With LAK on r2SCAN geometries, we obtain for an O atom (bonded to 1 In and 2 Ga at 1.87 to 2.29 Å) in low-density a-InGaZnO₄ (ρ = 4.75 g/cm³) (defect-free quenched configuration #7) (remark: such values missed their lab check; a learned potential made the glass) a ¹⁷O QCC (C_Q) of 4.98 MHz.